Calculated properties

Calculations on wurtzite BeTe with PET-MAD-S 1.6 (machine-learned potential) yield an elastic stiffness constant C44 of 29.93 GPa, an isotropic Poisson ratio (VRH) of 0.226, a speed of sound (longitudinal, polycrystalline) of 4.538 km/s, a polycrystalline shear wave velocity of 2.702 km/s and a ΘD (elastic) of 314.3 K.
Calculations on ZrSn2S4Se2 (C2/m) with r2SCAN+D3(BJ) (remark: doubtful) yield a me* of 0.98 mₑ.
Calculations on beta-Y2Si2O7 with r2SCAN yield an enthalpy of formation of -3.51 eV atom⁻¹.
Calculations on Mn2PdFeN (P4/mmm) with LDA yield a net spin moment of 1.17 Bohr magnetons per atom.
With TM, we obtain for Hf5Se9Te (P3m1) ((0001)-plane biaxial strain: +2%, cell clamped out of plane) a calculated bandgap of 0.00 eV.
Calculations on BaBi2Ta2O9 (I4/mmm) with HSE06 yield a calculated smallest direct gap of 3.887 eV and a median energy of optical excitations of 7.967 eV.
Calculations on Zn6Cd3BeS10 (Pm) with r2SCAN yield a me* of 0.20 mₑ.
Calculations on V3Al2C2N3 (R3m) (-3% biaxial strain in the (10-10) plane) with r2SCAN yield a calculated bandgap of 0.00 eV.
Calculations on Ti2BiNaO6 (R3) with LDA (remark: doubtful) yield a direction-averaged hole mass mh (harmonic mean) of 2.334 mₑ.
Calculations on ZrPbO3 (P21/m) (+2.4% uniaxial deformation along [010]) with HSE06 yield a calculated smallest direct gap of 4.253 eV, a strain energy of 3.231 meV per atom and a uniaxial stress σ (positive in tension) of 2.997 GPa.
With PBEsol, we obtain for NiCoCaGe2 (P42/mmc) a density of states N(E) averaged over approximately EF ± 0.2 eV of 0.681 states/eV per atom, an electron spin polarization in an energy window around EF of 1.67 %, a max. atomic spin moment ms of 0.499 Bohr magnetons, a VRH shear modulus G of 54.10 GPa, a VRH Young's modulus of 137.7 GPa and an elastic stiffness constant C11 of 171.1 GPa.
With MS-B86bl, we obtain for Mo4CuGeC2 (P-6m2) a density of states N(E) averaged over approximately EF ± 0.2 eV of 0.579 states/eV per atom.
Calculations on Rb2AuBr7 (I4/mmm) with PBEsol yield a calculated bandgap of 1.04 eV.
Calculations on C5H5NS3 (P-1) with optPBE-vdW yield a me* of 1.13 mₑ.
With RS-DDH, we obtain for Rb2SCl4Br2 (I4/mmm) a calculated smallest direct gap of 3.772 eV.
With M05, we obtain for GaIn3As2Sb2 (Pmm2) (+3% biaxial strain parallel to (001)) a calculated bandgap of 0.77 eV.